1. ordered Hf0.5Zr1.5N in Cmmm, substitutional Sn on the Hf site, on 1 of 4 sublattice sites: hybrid DFT (HSE06) ΔE_sub 3.11 eV
2. ordered In0.8Ga0.2As0.6Sb0.4 in Cm: DFT (r2SCAN) a 14.56 angstrom, lattice constant b 4.383 angstrom, lattice parameter c 10.72 angstrom
3. MgGeAs2 in I-42d, Ga substituting for Ge, 1 in 8: hybrid DFT (HSE06) calculated largest E_g near the Fermi energy 1.502 eV, calculated HOMO-LUMO gap 0.000 eV
4. FePd2Zn, (110) film, about 8 Å thick, with Ag for the outermost Zn: DFT (r2SCAN) magnetic moment per atom 0.91 Bohr magnetons per atom
5. BiSbSe4 in P-1: rev-vdW-DF2 formation energy referenced to the C2/m phases of SbSe2 and BiSe2 0.667 meV atom⁻¹
6. CuGe3As4 in Pmn21: PET-OMat-S (machine-learned potential) isotropic shear modulus μ (Hill approximation) 18.51 GPa, E_Hill 49.99 GPa, Voigt-Reuss-Hill Poisson ratio ν_VRH 0.350, speed of sound (longitudinal, polycrystalline) 3.978 km s⁻¹, v_t (polycrystal) 1.909 km s⁻¹, θ_D from the mean sound velocity 222.3 K
7. LiFeTi2O6 in R3, neutral missing O atom (site 2 of 2), 40-atom supercell: hybrid DFT (HSE06) (remark: not the ground state; doubtful) calculated largest E_g near the Fermi energy 0.854 eV
8. HfSeTe in C2/m, neutral missing Te atom, 36-site supercell, all Δμ = 0 relative to the elemental phases: PET-OMat-S (machine-learned potential) (remark: doubtful: it includes the strain energy of another functional's geometry) formation energy E_f 2.02 eV